Simulation summary

Q: What does PBE give for a nanosheet of BiCl3 (bismuth chloride) (+1.6% in-plane uniaxial strain perpendicular to the shortest lattice vector, other dimensions fixed)?
A: The E_vac − E_VBM is 7.79 eV.

Task: estimate the PBE result for a nanosheet of MoO2 (molybdenum dioxide) (+1% in-plane biaxial strain).
Answer: E_vac − E_VBM 6.56 eV

Q: What does HSE06@PBE give for a nanosheet of Ga6Te3Se2S (+1% in-plane biaxial strain) (remark: doubtful)?
A: The E_vac − E_VBM is 6.05 eV.

Task: estimate the r²SCAN result for a nanosheet of MgGeBr6.
Answer: E_vac − E_VBM 7.48 eV